First-principles data

Calculations on the elementary step SiH₃CH₃* → SiH₂CH₃* + H* on the Si termination of NbSi₂(101̄2) at 9.1 nm⁻² Cl precoverage (1.53 nm² surface supercell) with harmonic transition-state theory on rev-vdW-DF2 (remark: this method missed its lab check on clean surfaces' barriers; the surface itself rearranges; an adsorbed state may be short-lived; the layer has a lower arrangement that the search missed; the layer rearranges into a higher form than its reference, and a lower one may exist; the search may have missed a lower arrangement of the layer; may include a further rebuilding of the surface; the barrier may be far too high, as the top wasn't joined to the reactant; getting through the layer probably has a higher barrier; no saddle, as the path falls straight to the products) yield a log10 of the forward rate constant in s⁻¹ (200 °C) of 6.8, a log10 of the forward rate constant in s⁻¹ (300 °C) of 7.4 and a log10 of the forward rate constant in s⁻¹ (400 °C) of 7.9.